When vacancy-ordered double perovskite PdRb2Br6 (Fm-3m) is calculated with r²SCAN and r²SCAN+rVV10, the optical permittivity ε_opt is 4.95, the phonon contribution to the static permittivity is 2.55, the index of refraction (n) is 2.23, the n_max − n_min is 0.000, the sub-gap reflectivity R is 0.144 and the electronic polarizability αe is 37.2 Å³ per formula unit.

We ran r2SCAN meta-GGA on CaBa2SeO6 (Fm-3m) and found that its optical permittivity ε_opt is 3.87, its phonon contribution to the static permittivity is 11.2, its index of refraction (n) is 1.97, its n_max − n_min is 0.000, its sub-gap reflectivity R is 0.106 and its electronic polarizability αe is 16.1 Å³ per formula unit.

When CuAgSO4 (I-4) is calculated with r2SCAN meta-GGA (remark: has imaginary modes), the optical permittivity ε_opt is 3.54, the index of refraction (n) is 1.88, the n_max − n_min is 0.050, the sub-gap reflectivity R is 0.093, the electronic polarizability αe is 10.2 Å³ per formula unit and the maximum polar-mode LO frequency ωLO is 1119 cm⁻¹.

When Al2Cu2Te3S (C2) is calculated with HSE06 hybrid DFT, the optical permittivity ε_opt is 7.37, the index of refraction (n) is 2.71, the n_max − n_min is 0.013, the sub-gap reflectivity R is 0.213 and the electronic polarizability αe is 31.9 Å³ per formula unit.

When Ti6Sr2O13 (C2/m) is calculated with r²SCAN+U and HSE06, the optical permittivity ε_opt is 6.19, the phonon contribution to the static permittivity is 33.5, the index of refraction (n) is 2.49, the n_max − n_min is 0.637, the sub-gap reflectivity R is 0.182 and the electronic polarizability αe is 39.4 Å³ per formula unit.

When rhombohedral WLaN3 is calculated with HSE06 hybrid DFT, the optical permittivity ε_opt is 10.3, the index of refraction (n) is 3.20, the n_max − n_min is 0.404, the sub-gap reflectivity R is 0.275 and the electronic polarizability αe is 11.7 Å³ per formula unit.

We ran r²SCAN and r²SCAN+rVV10 on Cu2CrSe4 (P-42m) and found that its optical permittivity ε_opt is 9.44, its phonon contribution to the static permittivity is 0.82, its index of refraction (n) is 3.07, its n_max − n_min is 0.375, its sub-gap reflectivity R is 0.259 and its electronic polarizability αe is 27.5 Å³ per formula unit.

We ran HSE06 hybrid DFT on MgNaAs (P4/nmm) and found that its optical permittivity ε_opt is 6.82, its index of refraction (n) is 2.61, its n_max − n_min is 0.266, its sub-gap reflectivity R is 0.199 and its electronic polarizability αe is 10.8 Å³ per formula unit.